gas-phase dissociation Mo(NtBu)2Cl2⁺ → Mo(NtBu)Cl2⁺ + NtBu by ωB97M-V//ωB97X-D3(BJ) (remark: not checked against measurements; the double hybrid and the other functionals disagree) → E_diss at 0 K 3.93 eV
one Bi atom on free-standing monolayer 1H-MoSe2 with two Se vacancies, one in each face and as close as they can be, where it lands by r²SCAN+rVV10 → net atomic charge of Bi from Bader analysis 0.21 e, Hirshfeld magnetic moment of Bi 0.23 μB, total spin magnetic moment 1 μB, shortest Bi-Mo distance 2.85 Å
bare tetragonal SrTiO3(001), SrO-ended, etch step *OH + *OH → *O + H2O(g) (H2O forming from OH and a neighbouring OH; once the site has reacted with 2 HCl), 1.21 nm² cell by r²SCAN+rVV10 (remark: the initial surface may have a lower form) → zero-point energy correction to the reaction energy, products separated -0.10 eV
dissociation of adsorbed CH3NH into adsorbed CH2NH and H on Mo(321) by harmonic transition-state theory on rev-vdW-DF2 (remark: this method missed its lab check on barriers) → log10 of the forward rate constant in s⁻¹ at 200 °C 8.5, log10 of the forward rate constant in s⁻¹ at 300 °C 9.2, log10 of the forward rate constant in s⁻¹ at 400 °C 9.7, log10(k_rev/s⁻¹) at 300 °C, per site at unit coverages 6.4
Al2SiO5 in the amorphous state, one H2 molecule by PBE0-D3(BJ) on r²SCAN+rVV10 geometries (remark: not checked against measurements; a learned potential made the glass; in some cells counted from a lower form of the glass) → median diffusion activation energy ED (5 cells, maximum along the most favourable pathway through the glass, measured from the most stable site) 1.25 eV
pristine W(110), reaction Ta(NMe2)5 → Ta(NMe2)4* + NMe2* (Ta(NMe2)5 = pentakis(dimethylamido)tantalum) at a full inhibitor layer of butanethiol (bound by BuSH → C4H9* + S* + ½ H2; 2.7 per nm²), less one molecule per cell,, 1.48 nm² supercell, gas pressure 10 Pa by transition-state theory on rev-vdW-DF2//r²SCAN+rVV10 (remark: not checked against measurements; from a constrained structure, not a true saddle; the inhibitors move aside, over an unknown barrier; with estimated vibrations) → Arrhenius activation energy at 250 °C, relative to the adsorbed state 1.11 eV, log k (base 10, k in s⁻¹) for the surface reaction from the adsorbed state at 250 °C -1.1, log10 of the forward turnover frequency in s⁻¹ at 250 °C, neglecting the reverse reaction -7.3
the gas-phase dissociation Ni(O)H → NiH + O by ωB97M-V//ωB97X-D3(BJ) (remark: not checked against measurements; a ground state's spin is unsure) → bond dissociation energy D_0 2.85 eV
amorphous Si3N4 with 4.3 NH2 and 4.3 NH per nm², reaction imidazole → N2C3H3* + H* (by N-H scission, opening one of the surface's Si-N bonds), 1.16 nm² cell, gas at 10 Pa by transition-state theory on r²SCAN+rVV10 (remark: this method missed its lab check on sticking probabilities; its edge-sharing tetrahedra may be unusually reactive; one patch of a glass that a learned potential made; the slab has a lower form) → Arrhenius activation energy at 250 °C, relative to the adsorbed state 0.98 eV, log10(A / s⁻¹) for the reaction from the adsorbed state at 250 °C 12.5, log k (base 10, k in s⁻¹) for the surface reaction from the adsorbed state at 250 °C 3.1, log10 of the backward rate constant (s⁻¹) at 250 °C 4.7, log10 of the forward turnover frequency in s⁻¹ at 250 °C, neglecting the reverse reaction -1.4